First-principles data

compound  case  theory  remark  result
SiO$_2$ on a 4H-SiC(1-100) substrate  Si atom (bonded to 2 O at 1.64 to 1.66 Å, 1 C at 1.97 Å and 1 Si at 2.48 Å; 1.4 Å from the defect's centre; 1.6 Å into the amorphous SiO2 from the interface) at an O vacancy (charge 0; 2.6 Å into the amorphous SiO2 from the interface) in a stack  PBEsol ΔSCF on HSE06 geometries  atoms' shifts narrowly missed their lab check; one small model of the interface; the frozen core made Si's shifts 12% too large in test molecules; includes this model's interface dipole  E$_B$(Si 2p) − ⟨E$_B$⟩(Si 2p inside defect-free 4H-SiC) 1.25 eV; initial-state component of the Si 2p binding-energy shift, referenced to the average peak position inside pristine 4H-SiC 0.74 eV; Si 2p CLS, final-state part (ref. mean line inside defect-free 4H-SiC) 0.51 eV
SiO$_2$ on strained Si$_{0.75}$Ge$_{0.25}$(110) lattice-matched in plane to Si  Si atom (bonded to 4 O at 1.57 to 1.74 Å; 2.3 Å from the defect's centre; 2.3 Å into the amorphous SiO2 from the interface) at interstitial H (charge +1; 1.2 Å into the amorphous SiO2 from the interface) in a stack  PBEsol ΔSCF on HSE06 geometries  atoms' shifts narrowly missed their lab check; one small model of the interface; the frozen core made Si's shifts 12% too large in test molecules  Si 2p core-level shift (CLS) referenced to the same atom in the defect-free cell 1.23 eV; initial-state component of the Si 2p CLS vs. the same atom in the defect-free cell 1.24 eV; Si 2p chemical shift due to final-state effects, relative to the same atom in the defect-free system -0.01 eV